Calculated properties

Calculations on Cs2Au2I5Cl in I4mm with PBEsol yield a volume of 38.2 Å³ per atom. With r2SCAN, we obtain for the (110) surface plane of AlCuTi2 in Pmmm (6.9 Å film) a mean distance to the nearest neighbour of 2.658 Å, a distance between the film's outermost nuclei of 4.939 Å and a shortest distance between two atoms of 2.644 Å. With PET-MAD-S 1.6 (machine-learned potential), we obtain for B2TaZr in R-3m an elastic constant C44 of 143.1 GPa, a Poisson's ratio (Hill average) of 0.223, a longitudinal speed of sound in a polycrystal of 6.073 km/s, a transverse speed of sound in a polycrystal of 3.625 km/s and an elastic Debye temperature of 502.4 K. Calculations on Ni2PdPt in Pmmm with PBE yield a lattice constant a of 2.715 Å, a lattice constant b of 3.624 Å and a lattice constant c of 5.423 Å.